HSEsol run on RhPt8Al2 (C2/m, No. 12) finished: electronic density of states near the Fermi level (within about 0.4 eV) = 0.565 states/eV per atom
DFT-PBEsol run on Hf3CdHg2Ga6 (C2/m, No. 12) finished: calculated electronic band gap = 0.00 eV
PBEsol+SOC run on double perovskite Ba2YSbO6, Mo substitutional on Sb, 1 out of 4 finished: net spin magnetisation per cell = 0.993 μB, highest spin moment of any atom = 0.722 μB, magnitude of the largest atomic orbital magnetic moment = 0.282 μB
DFT (r2SCAN) run on ZrSe2 (Pca2_1, No. 29), Cl substitutional on Se (4-fold site), 1 out of 16 finished: lattice parameter a = 6.732 Å, cell length b = 6.403 Å, c = 6.482 Å, average nearest-neighbor distance at the 4-coordinate dopant site = 2.833 Å, change in average atomic volume = -0.346 %